HCl adsorption on clean P4_2/mnm TiO₂(110), coverage 0.87 per nm², reacted: split into Cl (on Ti) and H (on O), 1 Cl-H bond opened; r²SCAN+rVV10; shortest interfacial Cl-Ti bond, adsorbate Cl to substrate Ti 2.27 Å; shortest interfacial H-O bond, adsorbate H to substrate O 0.97 Å; shortest H···Cl hydrogen-bond distance (surface O-H donor) 2.43 Å